DFT results

| formula | case | method | workfunction [eV] |
|---|---|---|---|
| CoCu2Al | (11-20)-oriented slab, thickness ~8 Å, Sn replacing the outermost Al atoms | DFT (r2SCAN) | 4.34 |